Simulation summary

1. MgBeZn₂Te₄ in P3m1, V_Te× (next to 3 Mg and 1 Zn), 32-atom cell: r2SCAN mean outward relaxation of the nearest neighbours around the defect -0.231 Å, maximum change in position of a host atom 0.514 Å
2. ordered Hf₀.₆Ti₀.₄C in Immm, V_Hf× (site 2 of 2), 30-atom cell: r2SCAN mean outward relaxation of the nearest neighbours around the defect 0.066 Å, maximum change in position of a host atom 0.074 Å
3. Ta₂MoCo₈Ni in P3m1, V_Ta× (next to 10 Co, 3 Ni and 3 Ta), 36-atom cell: r2SCAN mean outward relaxation of the nearest neighbours around the defect -0.038 Å, maximum change in position of a host atom 0.181 Å
4. Ge₂BiGaTe₅ in R3m, V_Ge× (site 2 of 2), 36-atom cell: r2SCAN+rVV10 mean outward relaxation of the nearest neighbours around the defect 0.006 Å, maximum change in position of a host atom 0.388 Å
5. Ba6PdAu2Ag in R3, neutral Ba vacancy (site 2 of 2), 30-atom cell: r2SCAN mean outward relaxation of the nearest neighbours around the defect -1.270 Å, maximum change in position of a host atom 4.367 Å
6. ScCo2In in P4/mmm, neutral Co vacancy, 32-atom cell: r2SCAN mean outward relaxation of the nearest neighbours around the defect 0.003 Å, maximum change in position of a host atom 0.063 Å
7. PuPd₂Si₂ in Fmmm, V_Si×, 30-atom cell: PBEsol mean outward relaxation of the nearest neighbours around the defect -0.040 Å, maximum change in position of a host atom 0.086 Å
8. ScGeSbTe4 in P1, neutral Te vacancy (next to 2 Ge and 3 Sb), 28-atom cell: PBEsol mean outward relaxation of the nearest neighbours around the defect -0.037 Å, maximum change in position of a host atom 0.603 Å
9. Sc₄Ru₃Pd in P4/mmm, V_Ru× (site 3 of 3), 32-atom cell: r2SCAN mean outward relaxation of the nearest neighbours around the defect 0.005 Å, maximum change in position of a host atom 0.024 Å
10. ordered Sc₀.₂₅Al₀.₇₅N in Amm2, V_Al× (site 1 of 2), 64-atom cell: HSE06 mean outward relaxation of the nearest neighbours around the defect 0.283 Å, maximum change in position of a host atom 0.410 Å
11. Ca₂AgBiSe₄ in P2/m, V_Bi×, 32-atom cell: r2SCAN mean outward relaxation of the nearest neighbours around the defect 0.112 Å, maximum change in position of a host atom 0.262 Å
12. HfTa₇C₈ in P2/m, Hf_Ta× (site 2 of 5), 32-atom cell: r2SCAN mean outward relaxation of the nearest neighbours around the defect 0.030 Å, maximum change in position of a host atom 0.030 Å